DFT results

As measured, ZnGa2O4 (Fd-3m) has a density of 6.08 g/cm³ (spinel, X-ray density).
Task: estimate the r2SCAN+rVV10 result for spinel zinc gallium oxide in No. 227.
Answer: density ρ 6.23 g/cm^3, energy relative to competing phases -61 meV atom⁻¹ and E_coh 4.81 eV per atom

Q: What does r2SCAN give for V5Mn4Fe2 intermetallic in No. 139?
A: The density ρ is 6.84 g/cm^3, the energy relative to competing phases is -2 meV atom⁻¹, the E_coh is 4.35 eV per atom and the N(EF) is 0.40 per eV per atom.

Task: estimate the r2SCAN result for ScPt6Zn intermetallic in No. 123.
Answer: density ρ 17.44 g/cm^3, energy relative to competing phases -11 meV atom⁻¹, E_coh 5.71 eV per atom and N(EF) 0.76 per eV per atom

Q: What does r2SCAN+U give for the rubidium barium bismuth fluoride RbBaBiF6 in No. 143?
A: The density ρ is 5.84 g/cm^3 and the energy relative to competing phases is 2 meV atom⁻¹.

Task: estimate the r2SCAN+rVV10 result for the cesium magnesium telluride Cs2MgTe2 in No. 132.
Answer: density ρ 4.14 g/cm^3, energy relative to competing phases 36 meV atom⁻¹ and E_coh 2.93 eV per atom

Task: estimate the PBEsol result for KSiTe2 in No. 114.
Answer: density ρ 3.68 g/cm^3 and energy relative to competing phases 22 meV atom⁻¹

When SrCaSiO4 (α'L, Pna21) is measured, the density is 3.946 g/cm³ (X-ray density).
Q: What does r2SCAN+rVV10 give for SrCaSiO4 (strontium calcium orthosilicate) in No. 14?
A: The density ρ is 4.08 g/cm^3, the energy relative to competing phases is 5 meV atom⁻¹ and the E_coh is 6.27 eV per atom.

Task: estimate the r2SCAN result for MgIn10Se10S6 in Cm.
Answer: density ρ 5.14 g/cm^3, energy relative to competing phases 34 meV atom⁻¹ and E_coh 3.30 eV per atom

Q: What does r2SCAN+rVV10 give for Li2TlMgSbSe4 in No. 8?
A: The density ρ is 5.21 g/cm^3, the energy relative to competing phases is 37 meV atom⁻¹ and the E_coh is 3.27 eV per atom.

Task: estimate the r2SCAN result for Ni7Al in Fm-3m.
Answer: density ρ 8.45 g/cm^3, energy relative to competing phases 23 meV atom⁻¹, E_coh 4.71 eV per atom and N(EF) 1.03 per eV per atom

Experimentally, Bi2O3 (P21/c) has a density of 9.33 g/cm³ (296.45 K).
Q: What does r2SCAN+D4 give for α-bismuth sesquioxide?
A: The density ρ is 9.44 g/cm^3 and the energy relative to competing phases is -48 meV atom⁻¹.

Q: What does r2SCAN give for the gallium rhodium oxide Ga3RhO6 in No. 148?
A: The density ρ is 6.84 g/cm^3, the energy relative to competing phases is 46 meV atom⁻¹ and the E_coh is 4.85 eV per atom.

Q: What does r2SCAN+rVV10 give for Mg2InPSe2 in No. 186?
A: The density ρ is 3.76 g/cm^3, the energy relative to competing phases is 47 meV atom⁻¹ and the E_coh is 3.59 eV per atom.

Q: What does r2SCAN+U give for K3Mo4O12 in R-3?
A: The density ρ is 3.39 g/cm^3 and the energy relative to competing phases is 19 meV atom⁻¹.

Task: estimate the r2SCAN result for RbNa2Cu3P2 in R-3m.
Answer: density ρ 3.93 g/cm^3, energy relative to competing phases -21 meV atom⁻¹ and E_coh 3.09 eV per atom

Q: What does r2SCAN give for Ni5Pt6 intermetallic in No. 1?
A: The density ρ is 16.38 g/cm^3, the energy relative to competing phases is 48 meV atom⁻¹, the E_coh is 5.30 eV per atom and the N(EF) is 0.79 per eV per atom.

Task: estimate the r2SCAN+U result for Ga2Mo3O12 in R-3.
Answer: density ρ 3.70 g/cm^3 and energy relative to competing phases -1 meV atom⁻¹

Task: estimate the r2SCAN result for the silver gallium telluride Ag3Ga2Te5 in No. 5.
Answer: density ρ 5.95 g/cm^3, energy relative to competing phases 29 meV atom⁻¹, E_coh 2.82 eV per atom and N(EF) 0.51 per eV per atom

Q: What does r2SCAN give for the titanium nitride Ti31N38 in No. 115?
A: The density ρ is 4.25 g/cm^3, the energy relative to competing phases is 115 meV atom⁻¹, the E_coh is 6.41 eV per atom and the N(EF) is 0.31 per eV per atom.

Q: What does r2SCAN give for Dy15SbO24 in No. 146?
A: The density ρ is 8.18 g/cm^3 and the energy relative to competing phases is 37 meV atom⁻¹.

Task: estimate the r2SCAN result for TaAu12 intermetallic in No. 204.
Answer: density ρ 18.01 g/cm^3, energy relative to competing phases 48 meV atom⁻¹, E_coh 3.71 eV per atom and N(EF) 0.41 per eV per atom

Task: estimate the r2SCAN result for Zr2Ta4Al7 intermetallic in No. 166.
Answer: density ρ 8.25 g/cm^3, energy relative to competing phases 23 meV atom⁻¹, E_coh 5.68 eV per atom and N(EF) 0.59 per eV per atom

Task: estimate the r2SCAN result for the cesium silver telluride CsAgTe in No. 51.
Answer: density ρ 4.92 g/cm^3, energy relative to competing phases 29 meV atom⁻¹ and E_coh 2.70 eV per atom

Q: What does r2SCAN give for the titanium beryllium carbide TiBeC in No. 194?
A: The density ρ is 4.42 g/cm^3, the energy relative to competing phases is 42 meV atom⁻¹, the E_coh is 6.00 eV per atom and the N(EF) is 0.14 per eV per atom.

Q: What does r2SCAN+rVV10 give for CuGe8Se8 in No. 160?
A: The density ρ is 5.36 g/cm^3, the energy relative to competing phases is 105 meV atom⁻¹, the E_coh is 3.56 eV per atom and the N(EF) is 0.32 per eV per atom.

Task: estimate the r2SCAN result for Pd2AgSe in Cmcm.
Answer: density ρ 9.88 g/cm^3, E_coh 3.49 eV per atom and N(EF) 0.426 per eV per atom

Task: estimate the r2SCAN result for KZr3O2N2 in No. 194.
Answer: density ρ 5.90 g/cm^3, energy relative to competing phases 68 meV atom⁻¹, E_coh 6.46 eV per atom and N(EF) 0.38 per eV per atom

Task: estimate the r2SCAN result for the potassium nickel copper fluoride K2NiCu4F2 in No. 129.
Answer: density ρ 5.20 g/cm^3, energy relative to competing phases 190 meV atom⁻¹, E_coh 3.74 eV per atom and N(EF) 0.28 per eV per atom

Task: estimate the r2SCAN+D4 result for Bi3SbS6 in No. 11.
Answer: density ρ 6.02 g/cm^3 and energy relative to competing phases 22 meV atom⁻¹

Task: estimate the r2SCAN result for the calcium zinc oxide Ca3ZnO4 in No. 217.
Answer: density ρ 4.08 g/cm^3, energy relative to competing phases 73 meV atom⁻¹ and E_coh 5.14 eV per atom

Q: What does r2SCAN give for Bi10Cu11Sb2S23 in No. 6?
A: The density ρ is 6.02 g/cm^3.

Q: What does r2SCAN give for MgNiHg4 in Cmmm?
A: The density ρ is 12.05 g/cm^3, the energy relative to competing phases is 118 meV atom⁻¹, the E_coh is 1.33 eV per atom and the N(EF) is 0.47 per eV per atom.